Simulation summary

According to r2SCAN, Th2Pt2In (P4/mbm) has a net magnetization of 0.00 μ_B/atom.

At the r²SCAN+U+rVV10 level, ScTi8Cl18 (P1) shows a ΔHf of -1.91 eV atom⁻¹.

At the r2SCAN level, KScBr4 (P-1) shows a ΔHf of -1.99 eV atom⁻¹.

According to r2SCAN, Pt2Ga3 (P-3m1) has a density of 12.17 g/cm³, an energy above the convex hull of competing phases of 20 meV/atom, a cohesive energy of 4.62 eV atom⁻¹ and an electronic DOS g(EF) of 0.25 per eV per atom.